Calculated properties

| formula | system | functional | remark | result |
|---|---|---|---|---|
| Si(100)(2×1) with two F atoms per dimer (one on each Si) | etch step (*Si)SnF3 + HF(g) → *SiH + SnF4(g) (HF breaking the last Sn-Si back bond; once the site has reacted with 2 F2; Sn in place of the reacting Si atom), 1.18 nm² cell | HSE06-D3(BJ)//r2SCAN+rVV10 | its k-points omit Γ, so the gap may be too wide; may include the relief of strain in an etched pit | calculated Eg (thin slab with surface states, after the step, any gaseous product desorbed) 2.09 eV; highest occupied energy level of the slab relative to vacuum after the reaction step and removal of any gaseous product -7.14 eV; lowest unoccupied orbital energy ε_LUMO of the slab relative to E_vac (post-step, any volatile product removed) -5.05 eV |
| amorphous SiO₂ with 1.4 × 10¹⁴ free OH groups/cm² | etch step (*O)2SiF2 + HF(g) → (*O)SiF3 + *OH (HF breaking the Si-O back bond, with a neighbouring group of the surface as the proton's relay; once the site has reacted with 1 HF), at the Si that starts bonded to F at 1.58, F at 1.58, O at 1.59 and O at 1.60 Å, whose 1.60 Å bond breaks, 1.45 nm² cell | r2SCAN+rVV10 | one patch of a glass that a learned potential made; one site of one small amorphous model; the surface is metastable, as it has a lower form | calculated pre-reaction bandgap of the thin slab with surface states 5.88 eV |